With phonons at Γ and the response to a field (r2SCAN+rVV10), we obtain for Sb<sub>3</sub>ScTe<sub>6</sub> [No. 166] a static dielectric constant ε<sub>s</sub> (AMSET input) of 55.0 and an effective polar phonon energy of 16 meV.
With phonons at Γ and the response to a field (r2SCAN+rVV10), we obtain for In4S3 [Pnnm] a static dielectric constant ε<sub>s</sub> (AMSET input) of 24.9 and an effective polar phonon energy of 21 meV.
With phonons at Γ and the response to a field (r2SCAN), we obtain for Mg3BN3 [P63/mmc] a static dielectric constant ε<sub>s</sub> (AMSET input) of 8.7 and an effective polar phonon energy of 67 meV.
With phonons at Γ and the response to a field (r2SCAN+rVV10), we obtain for HfO<sub>3</sub>Sn [No. 148] a static dielectric constant ε<sub>s</sub> (AMSET input) of 14.1 and an effective polar phonon energy of 69 meV.